Calculations on an As atom (bonded to 2 Ga at 2.40 to 2.50 Å and 2 In at 2.64 to 2.72 Å; 3.2 Å from the defect's centre; 4.0 Å into the In0.5Ga0.5As from the interface) at O on As's site with added H (charge +2; 3.0 Å into the In0.5Ga0.5As from the interface) in a stack of Al2O3 on As-terminated In0.5Ga0.5As(001) with r²SCAN ΔSCF on HSE06 geometries (remark: atoms' shifts narrowly missed their lab check; one small model of the interface; the alloy is an ordered stand-in) yield an As 3d BE shift vs. the same atom without the defect of 0.54 eV. With r²SCAN with HSE06 band edges, we obtain for Mg in an interstitial position in B4 OZn (remark: a further charge may be stable; a lower state may be missing) a highest stable defect charge state of 2 e and a lower limit of the stable charge states of 0.00 e.